LAK on r2SCAN geometries run on amorphous indium gallium zinc oxide with an atomic ratio of In:Ga:Zn = 4:1:1, O atom (bonded to 3 In and 1 Zn; 2.65 Å from the defect) at interstitial H (charge +1; as a hydroxyl; nearest metals In at 2.7 Å, Zn at 2.7 Å, Zn at 2.8 Å, In at 2.8 Å and In at 2.9 Å) (remark: such values missed their lab check; a learned potential made the glass) finished: oxygen-17 quadrupolar coupling C_Q = 3.17 MHz
hybrid DFT (HSE06) run on m-hafnium dioxide, Si-vacancy pair (Si_Hf–V_O), O site in a shell of 3 Hf, mean radius 2.08 Å, charge states 0 and -1 with net moments of 0 μB and 1 μB respectively (remark: one vibration describes it poorly; from an extrapolated curve; such values missed their lab check) finished: Huang–Rhys factor S for relaxation in charge state -1 from the geometry of charge state 0 = 54
hybrid DFT (HSE06) run on 2H-WSe2 (P63/mmc), Mo on W's site next to interstitial H, 2H polytype, at the measured lattice, charge 0, C2v symmetry, local vibrational mode: the 3rd highest of 3 finished: ω_harm (72-site cell, 1 k-point) = 852 cm^-1
DFT (r2SCAN) run on amorphous indium gallium zinc oxide with an atomic ratio of In:Ga:Zn = 2:1:3, O atom (neighbours In at 2.06 Å (which has 6 O), In at 2.09 Å (6 O), In at 2.16 Å (6 O); 3.84 Å from the defect) at an O vacancy holding one H (charge -1; as H on metal; the missing O was bonded to 1 In and 3 Zn; nearest metals In at 1.6 Å, Zn at 2.0 Å, Zn at 2.0 Å, Zn at 2.2 Å and Zn at 3.1 Å) (remark: not checked against measurements; a learned potential made the glass; it may ionize in a larger cell; metals trap two of the electrons, and in HSE06 such forms are almost never as stable as charge +1; without the cell's charged background, about 0.2 eV higher per unit of positive charge; with the core hole its sign may differ) finished: initial-state chemical shift of the O 1s binding energy from its mean in the defect-free film = -0.85 eV, defect-induced initial-state shift in the O 1s binding energy of the same atom = -0.36 eV
DFT (r2SCAN) run on NiSi (Pnma), added Fe atom, having taken the site of one Ni, which it pushed off finished: net Bader charge of iron = -0.18 e, Fe magnetic moment = 1.26 μ_B, defect relaxation volume = 13.1 Å^3, minimum Fe-Si distance = 2.29 Å, minimum Fe-Ni distance = 2.47 Å
DFT (r2SCAN) run on amorphous indium gallium zinc oxide with an atomic ratio of In:Ga:Zn = 5:1:3, O atom (bonded to 1 In and 2 Zn; to 3 In and 1 Zn without the defect; 1.86 Å from the defect) at an O vacancy (charge +2; the missing O was bonded to 3 In and 1 Zn; nearest metals Zn at 2.1 Å, In at 2.5 Å, In at 2.6 Å, In at 2.8 Å and Zn at 3.1 Å) (remark: not checked against measurements; a learned potential made the glass; includes a lasting rearrangement of the glass; without the cell's charged background, about 0.2 eV higher per unit of positive charge; with the core hole its sign may differ) finished: initial-state chemical shift of the O 1s binding energy from its mean in the defect-free film = -0.29 eV, defect-induced initial-state shift in the O 1s binding energy of the same atom = -0.34 eV
RPBE//rev-vdW-DF2 run on SiCl4* on PF3-precovered Ni-terminated δ-Ni2Si(100) (cell axes ordered b < a < c, 2.9 PF3 per nm²), in-plane cell area 1.05 nm² (remark: the same calculation in rev-vdW-DF2 missed its lab check on clean surfaces) finished: adsorption energy E_ads (negative = bound) = 0.52 eV, weakening of adsorption relative to the clean surface (positive if weaker) = 0.43 eV
r2SCAN+rVV10//rev-vdW-DF2 run on CH3C(CH)O_ads on iridium (100) (remark: the same calculation in rev-vdW-DF2 missed its lab check) finished: ΔE_form with CH4, H2O and H2 gases as the energy reference = 1.90 eV